r²SCAN predicts that ScAsO4 in I-4 has an elastic constant C33 of 26.17 GPa, an elastic constant C44 of 2.22 GPa, a Poisson's ratio (Hill average) of 0.215, a longitudinal speed of sound in a polycrystal of 2.724 km/s, a transverse speed of sound in a polycrystal of 1.640 km/s and an elastic Debye temperature of 191.2 K. rSCAN predicts that SnNbCaPbO6 in F-43m, no. 216 has a theoretical band gap of 0.00 eV. PW91 predicts that ordered Mg0.5Zn0.5O in R-3m, no. 166 (remark: doubtful: it includes the strain energy of another functional's geometry) has an energy relative to the Pmn21 structure of 17.81 meV/atom. PET-OMat-S (machine-learned potential) gives In2Ga2PAs2Sb in Pmm2 (+0.8% uniaxial strain along [001]) a volume of 27.4 Å³/atom. PBEsol gives AlScLa2O6 in I4/m, no. 87 (-0.8% biaxial strain in the (001) plane) a mean electron effective mass of 0.66 m_e. HSE06@PBE gives Ge2As2Te5 in P-3m1, no. 164 (at 1 GPa) a theoretical smallest direct gap of 0.468 eV. r²SCAN gives MoHfLi2O6 in R3, no. 146 (+1.6% biaxial strain in the (0001) plane, other dimensions held) a theoretical band gap of 3.47 eV. WC gives Cu3NiPt in R3m, no. 160 a net magnetic moment of 0.09 μB/atom.